We ran DFT-r2SCAN on VN [Fm-3m] (in shear on (111) along [11-2], other stresses relaxed) (remark: in r2SCAN the structure is unstable, or nearly so, even before it's strained) and found that its length of the most stretched V–N bond at 59.5% shear strain is 2.560 angstrom.